Compound, Space group, Case, Method, Remark, Result
monoclinic CsAlSe2, "C2/c, #15", at the lattice parameters of CsGaSe2, r²SCAN, doubtful: two programs disagree under PBEsol, mean electron mass 0.29 m_e
Cr4CoNiB4, Pmmm, +1% biaxial strain in the (100) plane, r²SCAN, -, lattice constant a 2.989 Å; lattice constant b 4.393 Å; lattice constant c 6.653 Å; density 7.009 g/cm³; mean distance to the nearest neighbour 1.967 Å; shortest distance from Co to its first shell of neighbours 1.994 Å
CaLaCd, I4mm, -, PBEsol, -, elastic constant C13 28.92 GPa; elastic constant C33 44.84 GPa; elastic constant C44 25.56 GPa; Poisson's ratio (Hill average) 0.270; longitudinal speed of sound in a polycrystal 3.193 km/s; transverse speed of sound in a polycrystal 1.793 km/s
monoclinic CoPdNi2Si4, "Pm, #6", -1.5% (001) biaxial strain, rev-vdW-DF2, -, calculated band gap 0.0 eV
hexagonal Y3IrCuNiAl3, "P-6, #174", -, LDA, -, density of states within about 0.4 eV of the Fermi level 0.787 states/eV per atom
PbHg3Te4, Amm2, Amm2 order, r²SCAN, -, density of states within about 0.4 eV of the Fermi level 0.218 states/eV per atom
orthorhombic HfNbW2Si2, "Amm2, #38", -, r²SCAN, -, volume 16 Å³/atom
orthorhombic TiPt3Li2, "Cmmm, #65", -, PBEsol, -, volume 14 Å³/atom
trigonal Y2Ni4In3, "P-3m1, #164", -, PBEsol, -, energy of formation -0.4 eV/atom
trigonal UBi2O6, "P-3m1, #164", +0.5% (0001) biaxial strain, PBEsol, -, calculated smallest direct gap 1.640 eV
rhombohedral Sc3FeSe6, "R-3, #148", -, PBEsol, -, elastic constant C13 53.29 GPa; elastic constant C33 119.6 GPa; elastic constant C44 21.81 GPa; largest spin moment on one atom 3.411 μB; Poisson's ratio (Hill average) 0.352; longitudinal speed of sound in a polycrystal 4.229 km/s
CaTiF5, C2/c, -, r2SCAN+D3(BJ), -, largest spin moment on one atom 0.754 μB